{"compound": "orthorhombic SrHfO₃(010) covered by cubic RuAl(100)", "method": "r2SCAN+rVV10", "shortest distance across [Å]": 2.10, "interface dipole [eV]": 0.786}
{"compound": "hexagonal AlN(112̄0) covered by hexagonal Nb₂AlC(0001), coincidence cell 3", "method": "r2SCAN+rVV10", "shortest distance across [Å]": 2.24, "interface dipole [eV]": 1.38}